Simulation summary

CaMgZn2Al (I-4m2, no. 119), +1.5% biaxial strain in the (001) plane, other dimensions held by PET-OMat-S (machine-learned potential) (remark: without LO-TO splitting) -> highest zone-center phonon frequency 250 cm⁻¹
AlB2As3 (Imm2, no. 44) by PBEsol+D3(BJ) -> theoretical band gap 0.24 eV